DFT results

Compound & Case & Method & Remark & Result \\
\hline
amorphous SiO2 surface with OH at an areal density of 4.1 nm⁻² & surface O atom (bonded to Si, and to Si of the adsorbate; 0.4 Å below the adsorbate-free surface's top heavy atom) beside the adsorbed product of the step O-SiH(NMe2)2* → O-SiH(NMeCH2)* + HNMe2 (earlier: SiH(NMe2)3 binds at O-H and loses NMe2 as HNMe2), coverage 0.69 per nm² & r2SCAN on r2SCAN+rVV10 geometries & one small patch, and a learned potential made the glass; the surface is metastable, as it has a lower form; the product may have lower forms & atoms-in-molecules (AIM) charge on O in the ground state -1.63 e; Bader charge of O with the core hole (hole charge included) -0.91 e \\
(0001)-oriented α-Al2O3 with its surface hydroxylated to 15.3 bridging OH per nm² & surface O atom (bonded to 2 Al, and to Si of the adsorbate; accepting an H bond from O; 0.1 Å above the adsorbate-free surface's top heavy atom) beside the adsorbed product of the step O-H* + Si2H6 → O-SiH3* + SiH4, coverage 0.73 per nm² & r2SCAN on r2SCAN+rVV10 geometries & the product may have lower forms & atoms-in-molecules (AIM) charge on O in the ground state -1.64 e; Bader charge of O with the core hole (hole charge included) -0.94 e \\
amorphous HfO2 surface with OH at an areal density of 6.7 nm⁻² & O atom (bonded to H and C; donating an H bond to O) of intact adsorbed tBuCOOH, coverage 0.84 per nm² & r2SCAN on r2SCAN+rVV10 geometries & one small patch, and a learned potential made the glass; at best metastable, as a reacted form is lower & atoms-in-molecules (AIM) charge on O in the ground state -1.24 e; Bader charge of O with the core hole (hole charge included) -0.73 e; Bader electrons gained by the adsorbate upon core-hole creation (overestimates the charge transfer) 0.16 \\